- half-Heusler BiNiSc [No. 216]: r2SCAN (remark: signs depend on the cell's orientation) piezoelectric stress coefficient (e14) -0.12 C/m²
- Pb2Cu(OH)4Cl2 [P4mm]: r2SCAN+rVV10 and HSE06 (remark: signs depend on the cell's orientation) piezoelectric stress coefficient (e15) 0.02 C/m², piezoelectric stress coefficient (e31) 0.07 C/m², piezoelectric stress coefficient (e33) 0.05 C/m²
- InSnMoO6 [P42nm]: r2SCAN+U and HSE06 (remark: signs depend on the cell's orientation) piezoelectric stress coefficient (e15) 0.11 C/m², piezoelectric stress coefficient (e31) -0.07 C/m², piezoelectric stress coefficient (e33) -0.33 C/m²
- orthorhombic CuBaTe2O7 [No. 40]: r2SCAN and HSE06 (remark: signs depend on the cell's orientation) piezoelectric stress coefficient (e15) 0.01 C/m², piezoelectric stress coefficient (e24) -0.11 C/m², piezoelectric stress coefficient (e31) -0.22 C/m², piezoelectric stress coefficient (e32) -0.22 C/m², piezoelectric stress coefficient (e33) -0.73 C/m²
- triclinic Ti5O9 [No. 1]: r2SCAN+U and HSE06 (remark: signs depend on the cell's orientation) piezoelectric stress coefficient (e21) -0.22 C/m², piezoelectric stress coefficient (e22) -0.89 C/m², piezoelectric stress coefficient (e23) -0.01 C/m², piezoelectric stress coefficient (e24) -0.13 C/m², piezoelectric stress coefficient (e25) -0.19 C/m², piezoelectric stress coefficient (e26) -0.35 C/m²
- monoclinic ZnMgS2 [No. 8]: r2SCAN (remark: signs depend on the cell's orientation) piezoelectric stress coefficient (e31) -0.23 C/m², piezoelectric stress coefficient (e32) 0.10 C/m², piezoelectric stress coefficient (e33) 0.15 C/m², piezoelectric stress coefficient (e35) -0.05 C/m²
- orthorhombic Ge2ON2 [No. 44]: r2SCAN (remark: signs depend on the cell's orientation) piezoelectric stress coefficient (e15) 0.18 C/m², piezoelectric stress coefficient (e24) 0.42 C/m², piezoelectric stress coefficient (e31) -0.13 C/m², piezoelectric stress coefficient (e32) 0.20 C/m², piezoelectric stress coefficient (e33) -0.06 C/m²
- triclinic GaZn3AgS5 [No. 1]: r2SCAN (remark: signs depend on the cell's orientation) piezoelectric stress coefficient (e31) 0.01 C/m², piezoelectric stress coefficient (e32) -0.01 C/m², piezoelectric stress coefficient (e33) 0.00 C/m², piezoelectric stress coefficient (e34) 0.00 C/m², piezoelectric stress coefficient (e35) 0.12 C/m², piezoelectric stress coefficient (e36) 0.00 C/m²
- monoclinic Al3AsSe3 [No. 8]: r2SCAN+rVV10 and r2SCAN (remark: signs depend on the cell's orientation) piezoelectric stress coefficient (e11) 0.16 C/m², piezoelectric stress coefficient (e12) 0.08 C/m², piezoelectric stress coefficient (e13) -0.04 C/m², piezoelectric stress coefficient (e15) 0.10 C/m², piezoelectric stress coefficient (e24) 0.08 C/m², piezoelectric stress coefficient (e26) 0.08 C/m²
- monoclinic BeMgS2 [No. 8]: r2SCAN (remark: signs depend on the cell's orientation) piezoelectric stress coefficient (e31) -0.03 C/m², piezoelectric stress coefficient (e32) -0.02 C/m², piezoelectric stress coefficient (e33) 0.01 C/m², piezoelectric stress coefficient (e35) -0.08 C/m²
- Eu2GeS4 [P21]: r2SCAN and HSE06 (remark: signs depend on the cell's orientation) piezoelectric stress coefficient (e34) -0.04 C/m², piezoelectric stress coefficient (e36) -0.01 C/m²
- monoclinic Al2Mg2BaN4 [No. 8]: r2SCAN (remark: signs depend on the cell's orientation) piezoelectric stress coefficient (e31) -0.14 C/m², piezoelectric stress coefficient (e32) -0.04 C/m², piezoelectric stress coefficient (e33) -0.02 C/m², piezoelectric stress coefficient (e35) -0.15 C/m²
- monoclinic SnAg2SrSe2S2 [No. 5]: r2SCAN+rVV10 and r2SCAN (remark: signs depend on the cell's orientation) piezoelectric stress coefficient (e14) -0.15 C/m², piezoelectric stress coefficient (e16) 0.13 C/m², piezoelectric stress coefficient (e21) 0.07 C/m², piezoelectric stress coefficient (e22) 0.19 C/m², piezoelectric stress coefficient (e23) 0.21 C/m², piezoelectric stress coefficient (e25) -0.33 C/m²
- monoclinic Al3InN4 [No. 8]: r2SCAN (remark: signs depend on the cell's orientation) piezoelectric stress coefficient (e11) 0.46 C/m², piezoelectric stress coefficient (e12) -0.37 C/m², piezoelectric stress coefficient (e13) -0.11 C/m², piezoelectric stress coefficient (e15) 0.80 C/m², piezoelectric stress coefficient (e24) -0.45 C/m², piezoelectric stress coefficient (e26) -0.19 C/m²
- Ga2Se2S [Cc]: r2SCAN (remark: signs depend on the cell's orientation) piezoelectric stress coefficient (e31) -0.09 C/m², piezoelectric stress coefficient (e32) -0.17 C/m², piezoelectric stress coefficient (e33) 0.22 C/m², piezoelectric stress coefficient (e35) -0.08 C/m²
- monoclinic TiBa2OF6 [No. 9]: r2SCAN (remark: signs depend on the cell's orientation) piezoelectric stress coefficient (e31) 0.17 C/m², piezoelectric stress coefficient (e32) -0.04 C/m², piezoelectric stress coefficient (e33) 0.63 C/m², piezoelectric stress coefficient (e35) -0.33 C/m²
- BaSO3 [Pm]: r2SCAN (remark: signs depend on the cell's orientation) piezoelectric stress coefficient (e11) -0.07 C/m², piezoelectric stress coefficient (e12) -0.09 C/m², piezoelectric stress coefficient (e13) 0.06 C/m², piezoelectric stress coefficient (e15) 0.15 C/m², piezoelectric stress coefficient (e24) 0.05 C/m², piezoelectric stress coefficient (e26) -0.13 C/m²
- cubic SnNiTh [No. 216]: r2SCAN (remark: signs depend on the cell's orientation) piezoelectric stress coefficient (e14) 0.66 C/m²
- triclinic NiAg2GeS4 [No. 1]: r2SCAN and PBEsol+U (remark: signs depend on the cell's orientation) piezoelectric stress coefficient (e21) -0.07 C/m², piezoelectric stress coefficient (e22) -0.04 C/m², piezoelectric stress coefficient (e23) 0.09 C/m², piezoelectric stress coefficient (e24) 0.06 C/m², piezoelectric stress coefficient (e25) 0.30 C/m², piezoelectric stress coefficient (e26) 0.01 C/m²
- Nowotny–Juza MgLiAs: r2SCAN (remark: signs depend on the cell's orientation) piezoelectric stress coefficient (e14) -0.09 C/m²
- chalcopyrite BeSiAs2 [I-42d]: r2SCAN (remark: signs depend on the cell's orientation) piezoelectric stress coefficient (e14) -0.18 C/m², piezoelectric stress coefficient (e36) -0.17 C/m²
- orthorhombic CrLi3O4 [No. 19]: r2SCAN+U and HSE06 (remark: signs depend on the cell's orientation) piezoelectric stress coefficient (e14) 0.08 C/m², piezoelectric stress coefficient (e25) -0.07 C/m², piezoelectric stress coefficient (e36) -0.06 C/m²
- monoclinic TiPb4O6 [No. 9]: r2SCAN (remark: signs depend on the cell's orientation) piezoelectric stress coefficient (e31) -0.18 C/m², piezoelectric stress coefficient (e32) 0.49 C/m², piezoelectric stress coefficient (e33) 1.00 C/m², piezoelectric stress coefficient (e35) 0.07 C/m²
- h-InMnO3 [No. 185]: r2SCAN+U and HSE06 (remark: signs depend on the cell's orientation) piezoelectric stress coefficient (e15) 0.14 C/m², piezoelectric stress coefficient (e31) 0.14 C/m², piezoelectric stress coefficient (e33) -0.56 C/m²
- tetragonal SiTe2 [No. 122]: r2SCAN+rVV10 and r2SCAN (remark: signs depend on the cell's orientation) piezoelectric stress coefficient (e14) -0.02 C/m², piezoelectric stress coefficient (e36) 0.09 C/m²
- rhombohedral In2Zn3O6 [No. 160]: r2SCAN (remark: signs depend on the cell's orientation) piezoelectric stress coefficient (e15) -0.04 C/m², piezoelectric stress coefficient (e22) -0.06 C/m², piezoelectric stress coefficient (e31) 0.17 C/m², piezoelectric stress coefficient (e33) 0.74 C/m²
- triclinic CoCuAs2O7 [No. 1]: r2SCAN+U and HSE06 (remark: signs depend on the cell's orientation) piezoelectric stress coefficient (e11) -0.87 C/m², piezoelectric stress coefficient (e12) -0.14 C/m², piezoelectric stress coefficient (e13) -0.67 C/m², piezoelectric stress coefficient (e14) 0.17 C/m², piezoelectric stress coefficient (e15) -0.64 C/m², piezoelectric stress coefficient (e16) 0.16 C/m²
- triclinic Mo2V4O13 [No. 1]: r2SCAN+U and HSE06 (remark: signs depend on the cell's orientation) piezoelectric stress coefficient (e11) 0.11 C/m², piezoelectric stress coefficient (e12) 0.10 C/m², piezoelectric stress coefficient (e13) 0.14 C/m², piezoelectric stress coefficient (e14) -0.03 C/m², piezoelectric stress coefficient (e15) 0.16 C/m², piezoelectric stress coefficient (e16) -0.03 C/m²
- orthorhombic Ta2Bi2SrO9 [No. 36]: r2SCAN+rVV10 and r2SCAN (remark: signs depend on the cell's orientation) piezoelectric stress coefficient (e15) 0.83 C/m², piezoelectric stress coefficient (e24) 0.17 C/m², piezoelectric stress coefficient (e31) 0.14 C/m², piezoelectric stress coefficient (e32) 0.23 C/m², piezoelectric stress coefficient (e33) 0.67 C/m²
- monoclinic Nb3LiO8 [No. 8]: r2SCAN (remark: signs depend on the cell's orientation) piezoelectric stress coefficient (e11) 0.36 C/m², piezoelectric stress coefficient (e12) 1.19 C/m², piezoelectric stress coefficient (e13) -1.05 C/m², piezoelectric stress coefficient (e15) 0.42 C/m², piezoelectric stress coefficient (e24) 0.32 C/m², piezoelectric stress coefficient (e26) -0.19 C/m²
- triclinic AlGaMgTe3Se [No. 1]: r2SCAN+rVV10 and r2SCAN (remark: signs depend on the cell's orientation) piezoelectric stress coefficient (e31) 0.00 C/m², piezoelectric stress coefficient (e32) 0.03 C/m², piezoelectric stress coefficient (e33) 0.00 C/m², piezoelectric stress coefficient (e34) -0.03 C/m², piezoelectric stress coefficient (e35) -0.01 C/m², piezoelectric stress coefficient (e36) 0.13 C/m²
- monoclinic Cu2C5NH4SBr [No. 7]: r2SCAN (remark: signs depend on the cell's orientation) piezoelectric stress coefficient (e11) 0.10 C/m², piezoelectric stress coefficient (e12) -0.13 C/m², piezoelectric stress coefficient (e13) 0.00 C/m², piezoelectric stress coefficient (e15) 0.00 C/m², piezoelectric stress coefficient (e24) 0.00 C/m², piezoelectric stress coefficient (e26) 0.01 C/m²